DFT results

We ran PBEsol on PtIr2O6 [P42/mnm, tetragonal] and found that its magnetic moment per atom is 0.00 μ_B/atom.
When ordered Cs0.5K0.5SnSb [P3m1, trigonal] is calculated with r2SCAN+rVV10, the magnetic moment per atom is 0.00 μ_B/atom.
When TlAlSe3 [Cc, monoclinic] is calculated with r2SCAN+rVV10, the magnetic moment per atom is 0.00 μ_B/atom.
We ran r2SCANh on CaBi2Te4 [R-3m] and found that its magnetic moment per atom is 0.00 μ_B/atom.
We ran r2SCAN+rVV10 on Ti6SnTe [Pm-3, cubic] and found that its magnetic moment per atom is 0.63 μ_B/atom.
We ran HSE06+D3 on RaGeAs2 [I-42d] and found that its magnetic moment per atom is 0.00 μ_B/atom.
We ran r2SCAN+rVV10 on InAlO3 [P63/mmc] and found that its magnetic moment per atom is 0.00 μ_B/atom.
When CuAgP4 [P21] is calculated with r2SCAN, the magnetic moment per atom is 0.00 μ_B/atom.
When PtAu3H [R3m, rhombohedral] is calculated with r2SCAN, the magnetic moment per atom is 0.00 μ_B/atom.
We ran r2SCAN on In8Sn2O15 [C2/c, monoclinic] and found that its magnetic moment per atom is 0.00 μ_B/atom.
We ran r2SCAN+rVV10 on CsBiSb [C2/m, monoclinic] and found that its magnetic moment per atom is 0.00 μ_B/atom.
We ran r2SCAN on Sr2RhPd3Ge4 [P-4m2] and found that its magnetic moment per atom is 0.00 μ_B/atom.
We ran r2SCAN+rVV10 on ordered Ge0.5Si0.5As [P3m1, trigonal] and found that its magnetic moment per atom is 0.00 μ_B/atom.
When Y3Ni2Be3Si3 [Imm2, orthorhombic] is calculated with r2SCAN (remark: the magnetic order is undecided), the magnetic moment per atom is 0.05 μ_B/atom.
When In2Se3 [C2, monoclinic] is calculated with r2SCAN+rVV10, the magnetic moment per atom is 0.00 μ_B/atom.
When Ti2Nb2W3Si4N13 [P3m1] is calculated with r2SCAN, the magnetic moment per atom is 0.00 μ_B/atom.
When Nd3Th4N7 [R3, rhombohedral] is calculated with r2SCAN (remark: 4f moments left out), the magnetic moment per atom is 0.00 μ_B/atom.
When GaAl2F7 [Pmc21, orthorhombic] is calculated with r2SCAN, the magnetic moment per atom is 0.00 μ_B/atom.
We ran B3LYP on GeO2 [C2/c, monoclinic] and found that its magnetic moment per atom is 0.00 μ_B/atom.
When Cu2ZnNiO4 [P4122, tetragonal] is calculated with r2SCAN+U, the magnetic moment per atom is 0.00 μ_B/atom.
When MgIn2SnN4 [Pmn21, orthorhombic] is calculated with r2SCAN, the magnetic moment per atom is 0.00 μ_B/atom.
We ran r2SCAN on PdPtAl4 [P4/mmm, tetragonal] and found that its magnetic moment per atom is 0.00 μ_B/atom.
When ordered HfSn0.25Ge0.75Te [P-42m, tetragonal] is calculated with r2SCAN, the magnetic moment per atom is 0.00 μ_B/atom.
When ZnAl2Si4P2S [R3m, rhombohedral] is calculated with r2SCAN, the magnetic moment per atom is 0.00 μ_B/atom.